First-principles data

According to r²SCAN, Ni$_6$Hf$_2$B (#225) has a DOS within ~0.2 eV of E$_F$ of 0.657 states/eV per atom.
At the HSE06 level, BiTi$_2$Zr$_2$Sb (#107) shows a theoretical band gap of 0.00 eV.